DFT results

According to DFT-LDA, a (010)-oriented surface of sinoite (Si2N2O) (8.3 Å thick film) has an electron affinity of 3.62 eV. According to r²SCAN, Zr2Hf4C5N (space group C2, monoclinic) has an electronic DOS in a window of about ±0.4 eV centered on the Fermi energy of 0.140 states/eV per atom and a mixing enthalpy with respect to Immm ZrHf2N3 and Immm ZrHf2C3 of -45.97 meV/atom. At the r²SCAN level, ordered Ga0.5Al0.5As0.5Sb0.5(11-20) (space group P3m1, trigonal) (8.4 Å thick film) shows an IP of 5.25 eV. According to r2SCAN+D3(BJ)-ATM, a 2D slab of MoSSe (space group Pnma, orthorhombic) (number of layers: 3) has an IP of 5.36 eV. According to PBE+D3(BJ), a neutral missing Cd atom (VCd) in PbCdI4 (space group R-3m, rhombohedral) (24 atoms per supercell) (remark: doubtful: the moment doesn't fit the electron count, so bands are partly filled on this k-mesh) has a cell spin magnetic moment of 1.852 Bohr magnetons and a max. atomic spin moment ms of 0.175 Bohr magnetons. According to r2SCAN+rVV10, GeSi2N4 (space group R3m, rhombohedral) has an atomic volume of 8.8 Å^3/atom. At the r2SCAN+D3(BJ) level, ordered HfS0.5SeTe0.5 (space group P3m1, trigonal) (remark: doubtful) shows an electronic DOS in a window of about ±0.4 eV centered on the Fermi energy of 0.123 states/eV per atom. At the GGA-PBE level, Sc5InN6 (space group Cmmm, orthorhombic) shows a lattice parameter a of 4.552 Å, a b of 13.67 Å and a cell length c of 4.551 Å.